formula; symmetry; method; result
triclinic Rh8Ga7PdF48; #2; r2SCAN0; energy of formation -2.43 eV per atom
tetragonal NbHf2Ge2; #127; DFT-r2SCAN; energy of formation -0.75 eV per atom
monoclinic BaZnSe2O6; #14; DFT-HSE06; theoretical least direct gap 5.34 eV
(121) tetragonal TaNiSr2O6 surface; #87; DFT-r2SCAN; surface energy 1.21 J/m²